Calculations on tetragonal ordered InAs₀.₈₇₅Sb₀.₁₂₅ (space group P4̄m2, tetragonal) ((001)-plane biaxial strain: +3.6%) with r2SCAN+D3(BJ)-ATM (remark: doubtful) yield a strain energy of 15.56 meV atom⁻¹.

With rev-vdW-DF2, we obtain for orthorhombic ordered CrSeCl₀.₅I₀.₅ (space group Pmm2, orthorhombic) ((001)-plane biaxial strain: +2%) a maximum site-projected spin moment of 3.016 Bohr magnetons, a strain energy of 6.555 meV atom⁻¹ and an avg. in-plane stress (+ = tension) of 2.175 GPa.

Calculations on triclinic Cd1 Mg1 S1 Se2 Zn1 (space group P1, triclinic) (P1 ordered phase, 50% dissimilar pairs) with PBE0-1/3 (remark: doubtful: it includes the strain energy of another functional's geometry) yield a ΔE vs. C2 order of 0.104 meV atom⁻¹.

Calculations on monoclinic Au8 Cu2 Mn1 (space group C2/m, monoclinic) ((100)-plane biaxial strain: -0.75%) with PET-OMat-S (machine-learned potential) yield a cell volume per atom of 16.6 Å3/atom.

Calculations on monoclinic Hf4 N4 Ru1 V1 (space group Cm, monoclinic) with MACE-MPA-0 (machine-learned potential) yield a lowest optical-branch frequency at the BZ center (negative for an imaginary mode) of 75.84 cm^-1.

With GGA-PBEsol, we obtain for tetragonal Fe1 Ga2 Ir3 (space group P4/mmm, tetragonal) ((110)-plane biaxial strain: -1%) a cell parameter a of 2.995 Å, a unit cell dimension c of 8.952 Å, a ρ_calc of 15.97 g cm⁻³, an average nearest-neighbor distance ⟨d_NN⟩ of 2.563 Å, a d_min(Ir–first shell) of 2.553 Å and a maximum first-shell Ir–neighbour separation r_max of 2.627 Å.

With LC-ωPBE, we obtain for rhombohedral lithium bifluoride (LiHF₂) (space group R3̄m, rhombohedral) a computed band gap of 16.32 eV.

Calculations on triclinic ordered PtS₁.₅Te₀.₅ (space group P1̄, triclinic) with WC yield a DOS near E_F (about ±0.4 eV) of 0.236 states/eV per atom.

Calculations on monoclinic Pd5 Si2 (space group C2/c, monoclinic) with r²SCAN yield a DOS near E_F (about ±0.4 eV) of 0.308 states/eV per atom.

Calculations on tetragonal O6 Pb2 Sc1 Ta1 (space group I4/m, tetragonal) with HSE (remark: doubtful: it includes the strain energy of another functional's geometry) yield an E_f of -2.45 eV atom⁻¹.

With rev-vdW-DF2, we obtain for orthorhombic C3 Ge2 (space group Imm2, orthorhombic) a DOS near E_F (about ±0.2 eV) of 0.161 states/eV per atom.

With r2SCAN-L, we obtain for monoclinic Co2 Ni3 Pt1 Sn6 (space group Pm, monoclinic) a DOS near E_F (about ±0.4 eV) of 0.424 states/eV per atom.